Simulation summary

FeSiB [Cmcm, no. 63]; r2SCAN meta-GGA; spectral bandwidth of optical hyperbolicity: 0.40 eV; CIELAB chroma: 2; L* colour parameter: 72; a* value: 2; b*: 0.0; lowest plasma energy E_p over electric-field directions: 3.01 eV
AuCaP [P63/mmc, no. 194]; r2SCAN meta-GGA; spectral bandwidth of optical hyperbolicity: 0.00 eV; CIELAB chroma: 5; L* colour parameter: 74; a* value: -1; b*: 5; solar absorptivity of a planar surface: 59 %
Zr4N [Cmce, no. 64]; r2SCAN meta-GGA; spectral bandwidth of optical hyperbolicity: 0.00 eV; CIELAB chroma: 2; L* colour parameter: 78; a* value: 1; b*: 2; lowest plasma energy E_p over electric-field directions: 2.29 eV
Zr5Sn3Si [P63/mcm]; r²SCAN+rVV10; spectral bandwidth of optical hyperbolicity: 0.00 eV; CIELAB chroma: 5; L* colour parameter: 76; a* value: 1; b*: 5; lowest plasma energy E_p over electric-field directions: 2.17 eV
NiHfP [Pnma, no. 62]; r2SCAN meta-GGA; spectral bandwidth of optical hyperbolicity: 0.00 eV; CIELAB chroma: 5; L* colour parameter: 75; a* value: 2; b*: 5; lowest plasma energy E_p over electric-field directions: 2.35 eV
CdCaGe [P-62m, no. 189]; r2SCAN meta-GGA; spectral bandwidth of optical hyperbolicity: 0.00 eV; CIELAB chroma: 3; L* colour parameter: 82; a* value: 1; b*: 3; solar absorptivity of a planar surface: 45 %
Hf2Sc3Sb3 [P63/mcm, no. 193]; r²SCAN+rVV10; spectral bandwidth of optical hyperbolicity: 0.00 eV; CIELAB chroma: 3; L* colour parameter: 71; a* value: -1; b*: 3; lowest plasma energy E_p over electric-field directions: 2.72 eV
T2-phase Ta5GeB2; r2SCAN meta-GGA; spectral bandwidth of optical hyperbolicity: 0.00 eV; CIELAB chroma: 3; L* colour parameter: 75.8; a* value: 1; b*: 3; lowest plasma energy E_p over electric-field directions: 3.50 eV
MnCu2Te3 [P21/m, no. 11]; r2SCAN meta-GGA; spectral bandwidth of optical hyperbolicity: 0.00 eV; CIELAB chroma: 4; L* colour parameter: 61; a* value: 0.00; b*: -4; lowest plasma energy E_p over electric-field directions: 1.27 eV
kappa-FeMo4Hf9; r2SCAN meta-GGA; spectral bandwidth of optical hyperbolicity: 0.00 eV; CIELAB chroma: 1; L* colour parameter: 80.1; a* value: 1; b*: 1; lowest plasma energy E_p over electric-field directions: 1.82 eV
Sc3GeTe2 [R-3m, no. 166]; r2SCAN meta-GGA; spectral bandwidth of optical hyperbolicity: 0.06 eV; CIELAB chroma: 4; L* colour parameter: 68; a* value: 1; b*: 4; lowest plasma energy E_p over electric-field directions: 1.89 eV
Zr3C2 [R-3m, no. 166]; r²SCAN+rVV10; spectral bandwidth of optical hyperbolicity: 0.00 eV; CIELAB chroma: 0.0; L* colour parameter: 72; a* value: 0.00; b*: 0.0; lowest plasma energy E_p over electric-field directions: 1.60 eV
CoNb5 [Cmmm, no. 65]; r²SCAN+rVV10; spectral bandwidth of optical hyperbolicity: 0.00 eV; CIELAB chroma: 4; L* colour parameter: 84; a* value: 0.00; b*: 4; lowest plasma energy E_p over electric-field directions: 5.47 eV
PtSr4 [Cmce, no. 64]; r2SCAN meta-GGA; spectral bandwidth of optical hyperbolicity: 0.00 eV; CIELAB chroma: 9; L* colour parameter: 83; a* value: -3; b*: 9; lowest plasma energy E_p over electric-field directions: 1.80 eV
BiSnGa [I4mm, no. 107]; r²SCAN+rVV10; spectral bandwidth of optical hyperbolicity: 0.00 eV; CIELAB chroma: 0.0; L* colour parameter: 93.2; a* value: 0.00; b*: 0.0; lowest plasma energy E_p over electric-field directions: 7.27 eV
Sn4Mn [I4/mmm, no. 139]; r²SCAN+rVV10; spectral bandwidth of optical hyperbolicity: 0.00 eV; CIELAB chroma: 1; L* colour parameter: 83; a* value: 0.00; b*: 1; lowest plasma energy E_p over electric-field directions: 6.19 eV
AlScGe [Cmcm, no. 63]; r2SCAN meta-GGA; spectral bandwidth of optical hyperbolicity: 0.00 eV; CIELAB chroma: 2; L* colour parameter: 78; a* value: 0.00; b*: 2; lowest plasma energy E_p over electric-field directions: 3.44 eV
NiTa2B2 [P4/mbm, no. 127]; r2SCAN meta-GGA; spectral bandwidth of optical hyperbolicity: 0.00 eV; CIELAB chroma: 1; L* colour parameter: 74; a* value: 1; b*: 0.0; lowest plasma energy E_p over electric-field directions: 3.63 eV
Ti2CN [R-3m, no. 166]; r2SCAN meta-GGA; spectral bandwidth of optical hyperbolicity: 0.00 eV; CIELAB chroma: 8; L* colour parameter: 61; a* value: 1; b*: -8; lowest plasma energy E_p over electric-field directions: 6.14 eV
In3Te4 [R-3m]; r2SCAN meta-GGA; spectral bandwidth of optical hyperbolicity: 0.27 eV; CIELAB chroma: 5; L* colour parameter: 73; a* value: 1; b*: -5; lowest plasma energy E_p over electric-field directions: 1.95 eV
VZr5Sb2 [I4/mcm, no. 140]; r2SCAN meta-GGA; spectral bandwidth of optical hyperbolicity: 0.00 eV; CIELAB chroma: 3; L* colour parameter: 76; a* value: 2; b*: 3; lowest plasma energy E_p over electric-field directions: 1.98 eV
AlMnFe2 [I4/mmm, no. 139]; r2SCAN meta-GGA; spectral bandwidth of optical hyperbolicity: 0.00 eV; CIELAB chroma: 5; L* colour parameter: 79.3; a* value: 5; b*: -1; lowest plasma energy E_p over electric-field directions: 1.74 eV
Bi2MnZr6 [P-62m, no. 189]; r²SCAN+rVV10; spectral bandwidth of optical hyperbolicity: 0.00 eV; CIELAB chroma: 6; L* colour parameter: 77; a* value: 1; b*: 6; lowest plasma energy E_p over electric-field directions: 1.05 eV
Zn3CuBa3 [C2/m, no. 12]; r2SCAN meta-GGA; spectral bandwidth of optical hyperbolicity: 0.00 eV; CIELAB chroma: 10; L* colour parameter: 81.5; a* value: -1; b*: 10; lowest plasma energy E_p over electric-field directions: 1.88 eV
SnPd2Ba [Pmmn, no. 59]; r2SCAN meta-GGA; spectral bandwidth of optical hyperbolicity: 1.37 eV; CIELAB chroma: 17; L* colour parameter: 78.1; a* value: 0.00; b*: 17; lowest plasma energy E_p over electric-field directions: 0.90 eV
Nd6Zn5 [I4/mmm]; r2SCAN meta-GGA; spectral bandwidth of optical hyperbolicity: 0.00 eV; CIELAB chroma: 1; L* colour parameter: 79; a* value: 0.00; b*: 1; lowest plasma energy E_p over electric-field directions: 1.48 eV
Zr6FeTe2 [P-62m]; r2SCAN meta-GGA; spectral bandwidth of optical hyperbolicity: 0.00 eV; CIELAB chroma: 4; L* colour parameter: 78; a* value: 0.00; b*: 4; lowest plasma energy E_p over electric-field directions: 1.49 eV
Ni4CaO6 [Cmcm, no. 63]; r2SCAN meta-GGA; spectral bandwidth of optical hyperbolicity: 0.00 eV; CIELAB chroma: 6; L* colour parameter: 60; a* value: -1; b*: -6; solar absorptivity of a planar surface: 70 %
WC-type ZrSe [P-6m2]; r2SCAN meta-GGA; spectral bandwidth of optical hyperbolicity: 0.00 eV; CIELAB chroma: 2; L* colour parameter: 73.7; a* value: 1; b*: 2; solar absorptivity of a planar surface: 53 %
Ga4Co [R-3m, no. 166]; r2SCAN meta-GGA; spectral bandwidth of optical hyperbolicity: 0.00 eV; CIELAB chroma: 2; L* colour parameter: 84.5; a* value: -1; b*: -2; lowest plasma energy E_p over electric-field directions: 3.48 eV
Sc5Sb4S [I4/mmm, no. 139]; r²SCAN+rVV10; spectral bandwidth of optical hyperbolicity: 0.00 eV; CIELAB chroma: 1; L* colour parameter: 71.1; a* value: 0.00; b*: 1; lowest plasma energy E_p over electric-field directions: 2.02 eV
SnCuZr [Pnma, no. 62]; r2SCAN meta-GGA; spectral bandwidth of optical hyperbolicity: 0.00 eV; CIELAB chroma: 1; L* colour parameter: 73.1; a* value: 1; b*: -1; lowest plasma energy E_p over electric-field directions: 2.66 eV